Simulation summary

the reaction dmap* + H2O2* → Hdmap* + OOH* on Cu(111), Hdmap: 1-dimethylamino-2-propanol, dmap: 1-dimethylamino-2-propoxide by r²SCAN+rVV10//rev-vdW-DF2 (remark: not checked against measurements) → reaction energy with each species adsorbed separately 0.27 eV
wurtzite GaN in P63mc, Os on Ga's site, charge +3, spin 1, about C3v symmetry by DD-PBE0 on HSE06 geometries → net spin magnetization summed over all Ga sites 0.18 electrons, net spin magnetization summed over all N sites 0.74 electrons, net spin magnetization summed over all Os sites 1.08 electrons